Calculated properties

InThTe (space group P4/nmm, No. 129) was studied in DFT-PBEsol, where its ΔH_f equals -0.81 eV per atom.
KYPd2P2 (space group P63/mmc, No. 194) was studied in DFT-r2SCAN, where its atomic volume equals 21.5 Å³ per atom.